{"formula": "AgMn2GaSe4", "sg": "I-42m, tetragonal", "xc": "DFT (PBEsol)", "remark": "not the ground state", "shear modulus (Hill average) [GPa]": 14.72, "Young's modulus (Hill average) [GPa]": 40.77, "elastic constant C11 [GPa]": 72.81, "elastic constant C12 [GPa]": 55.86, "elastic constant C13 [GPa]": 51.56, "elastic constant C33 [GPa]": 67.78}
{"formula": "ordered Cd0.75Zn0.25S0.25Te0.75", "sg": "R3m, rhombohedral", "xc": "Stillinger-Weber (force field)", "shear modulus (Hill average) [GPa]": 22.97, "Young's modulus (Hill average) [GPa]": 59.54, "elastic constant C11 [GPa]": 82.26, "elastic constant C12 [GPa]": 33.61, "elastic constant C13 [GPa]": 30.54, "elastic constant C33 [GPa]": 84.00}
{"formula": "TaZr3Ga2", "sg": "Fmm2, orthorhombic", "xc": "DFT (PBEsol)", "shear modulus (Hill average) [GPa]": 76.06, "Young's modulus (Hill average) [GPa]": 192.0, "Drude plasma energy (mean over directions) [eV]": 3.729, "resistivity times mean free path, ρλ (mean over directions) [10⁻¹⁶ Ω m²]": 13.33, "Poisson's ratio (Hill average)": 0.262, "longitudinal speed of sound in a polycrystal [km/s]": 5.190}
{"formula": "TaMo3", "sg": "P4/mmm, tetragonal", "xc": "PET-OMAD-S (machine-learned potential)", "shear modulus (Hill average) [GPa]": 83.98, "Young's modulus (Hill average) [GPa]": 225.5, "elastic constant C11 [GPa]": 398.2, "elastic constant C12 [GPa]": 160.6, "elastic constant C13 [GPa]": 160.4, "elastic constant C33 [GPa]": 389.4}